Crystal & Space group & Theory & Minimum Ag–Ag interatomic distance [Å] & Nearest-neighbour Ag–Au distance [Å] & Nearest-neighbour Sr–Ag distance [Å] \\
\hline
SrAg4Au & F-43m & r2SCAN & 2.78 & 3.28 & 3.28 \\